Simulation summary

Compound	Space group	Functional	E_f [eV atom⁻¹]
PtPd3Ge2Si2	P4mm	PBEsol	-0.54